crystal & space group & case & experiment & method & remark & result \\
\hline
orthorhombic PbCrO$_{4}$ & - & - & PbCrO4 (P21/c): band gap = 2.3 eV & HSEsol & - & calculated band gap 2.83 eV \\
Li1 Na3 S4 & No. 164 & +2.4% biaxial strain parallel to (0001) & - & DFT-PBE & - & directionally averaged hole effective mass (harmonic mean) 1.186 m_e \\
Cu2 O4 Sn1 Zn1 & No. 164 & -0.8% biaxial strain parallel to (0001) & - & rigid-ion Morse (force field) & - & strain energy 1.214 meV per atom; avg. in-plane stress (+ = tension) -1.878 GPa \\
Ge2 Sb1 Sc1 Te5 & No. 156 & - & - & HSE03 & - & calculated band gap 0.57 eV \\
zuktamrurite (FeP$_{2}$) & - & - & - & DFT-PBE & without LO-TO splitting & ω$_{max}$(Γ) 477 cm⁻¹ \\
In2 S1 Te1 & No. 166 & - & - & PET-OMat-S (machine-learned potential) & - & incompressibility 47 GPa \\
Nb2 O8 Ti1 V1 & No. 8 & -0.75% uniaxial deformation along [001] & - & DFT (LDA) & - & a 12.29 Å; lattice parameter b 3.858 Å; c-axis length 6.477 Å; mass density 4.663 g/cm³; ⟨d$_{NN}$⟩ 1.878 Å; min. Ti–1NN distance 1.755 Å \\
Si2 Ta1 V1 & No. 47 & - & - & DFT-PBE & - & lowest zone-center optical phonon frequency (negative if imaginary) -117.3 cm⁻¹ \\
Al2 Cu1 Rh1 & No. 99 & +2% equibiaxial strain in (001), other strain components zero & - & DFT-PBE & doubtful & avg. in-plane stress (+ = tension) 5.271 GPa \\
rock-salt HfN & Fm-3m & - & bulk modulus = 306 GPa (rock salt) & DFT-PBE & - & incompressibility 272 GPa \\
Ga1 O3 Sc1 & No. 155 & R32 ordering, 75% unlike pairs & - & DFT-PBE & doubtful: it includes the strain energy of another functional's geometry & energy per atom referenced to the R3c atomic arrangement 4.865 meV per atom \\
Hf1 O6 Sr2 Ti1 & No. 38 & +2.4% uniaxial deformation along [100] & - & DFT (r2SCAN) & - & strain energy 6.218 meV per atom; uniaxial tensile stress (negative in compression) 6.428 GPa \\
stannite-type Cu$_{2}$HgSnSe$_{4}$ & - & +4.5% uniaxial deformation along [001] & unstrained Cu2HgSnSe4 (tetragonal, I-42m): a = 5.814 Å, density = 6.514 g/cm³ (calculated from X-ray lattice parameters) & DFT (r2SCAN) & - & a 5.766 Å; c-axis length 12.00 Å; mass density 6.344 g/cm³; ⟨d$_{NN}$⟩ 2.481 Å; min. Hg–1NN distance 2.692 Å; longest Hg bond length in the first coordination shell 2.692 Å \\
Ga6 Hf1 Mn6 & No. 191 & - & - & PET-OMat-S (machine-learned potential) & - & modulus of rigidity (Hill average) 64.11 GPa; Hill-averaged Young's modulus 160.8 GPa; single-crystal elastic constant C11 182.7 GPa; single-crystal elastic constant C12 78.64 GPa; single-crystal elastic constant C13 49.60 GPa; single-crystal elastic constant C33 263.4 GPa \\
cubic GaP & - & - & density = 4.13 g/cm³ (zincblende, 300 K), a = 5.451 Å (zincblende, 300 K) & DFT (r2SCAN) & - & mass density 4.128 g/cm³; ⟨d$_{NN}$⟩ 2.361 Å; a 5.452 Å; average Ga-site bond length (4 nearest neighbors) 2.361 Å \\
Cu1 La1 O4 Y1 & No. 39 & +2.4% biaxial strain parallel to (010) & - & DFT-PBE & - & a 5.744 Å; lattice parameter b 5.140 Å; c-axis length 12.96 Å; mass density 6.171 g/cm³; ⟨d$_{NN}$⟩ 2.115 Å; min. La–1NN distance 2.269 Å \\
Al4 As3 P1 & No. 42 & - & - & DFT-PBE & - & volume 22.9 Å³/atom \\
Mg1 Se6 Zn5 & No. 146 & - & - & MACE-MPA-0 (machine-learned potential) & - & lowest zone-center optical phonon frequency (negative if imaginary) 52.06 cm⁻¹ \\
Al1 As2 Ga2 Sb1 & No. 8 & - & - & DFT-PBE & - & formation enthalpy -0.30 eV/atom \\
Ge2 Ir1 Pt3 Si2 & No. 6 & +1.5% biaxial strain parallel to (010) & - & PET-MAD-S 1.6 (machine-learned potential) & - & volume 15.7 Å³/atom \\
Cu3NbSe3S & R3m & +1% biaxial strain in the (11-20) plane & - & PET-MAD-S 1.6 (machine-learned potential) & - & volume 22.5 Å³/atom \\
O8 Ti3 W1 & No. 65 & - & - & DFT (r2SCAN) & - & maximum spin magnetic moment on a single atom 0.731 Bohr magnetons \\
As1 B2 N1 & No. 156 & keeping the B$_{2}$NP lattice & - & DFT-PBEsol & - & single-crystal elastic constant C33 764.5 GPa; single-crystal elastic constant C44 135.8 GPa \\
Pb2 S1 Se1 & No. 166 & +1.5% biaxial strain parallel to (0001) & - & PET-MAD-S 1.6 (machine-learned potential) & without LO-TO splitting & ω$_{max}$(Γ) 186 cm⁻¹ \\
Co3 Ni2 Si10 & No. 12 & +1.5% shear deformation between [010] and [001] & - & DFT-PBE & - & DOS near E$_{F}$ (about ±0.4 eV) 0.207 states/eV per atom \\
Al1 Ga3 N4 & No. 6 & - & - & DFT-PBEsol & - & volume 11.1 Å³/atom \\
ScAlN2 & P3m1 & - & - & DFT (r2SCAN) & doubtful & directionally averaged hole effective mass (harmonic mean) 4.847 m_e \\
SrCu2O3 & Cmmm & -2% biaxial strain in the (001) plane & - & DFT-PBE & - & DOS near E$_{F}$ (about ±0.2 eV) 0.306 states/eV per atom; strain energy 14.91 meV per atom \\
InSc2N3 & I4/mmm & on the lattice of YSc2N3 & - & DFT (r2SCAN) & - & single-crystal elastic constant C33 261.5 GPa; single-crystal elastic constant C44 137.9 GPa; Poisson's ratio from the Hill-averaged bulk and shear moduli 0.210; polycrystalline longitudinal sound velocity 7.461 km/s; S-wave velocity of the polycrystalline material 4.521 km/s; θ$_{D}$^el 638.6 K \\
Mo1 Re1 S3 Se1 & No. 156 & - & - & PBE+D3(BJ) & - & a 3.172 Å; c-axis length 24.31 Å; mass density 7.172 g/cm³; ⟨d$_{NN}$⟩ 2.418 Å \\
C3 Mo1 W2 & No. 187 & +2% uniaxial deformation along [11-20] & - & DFT-PBE & - & DOS near E$_{F}$ (about ±0.2 eV) 0.182 states/eV per atom; strain energy 7.041 meV per atom; uniaxial tensile stress (negative in compression) 11.13 GPa \\
Cu1 Se1 & No. 194 & - & - & PBE+D3(BJ) & - & DOS near E$_{F}$ (about ±0.2 eV) 0.595 states/eV per atom; Fermi velocity averaged over the Fermi surface 5.688 10⁵ m/s; energy relative to the Cmcm phase 6.99 meV per atom \\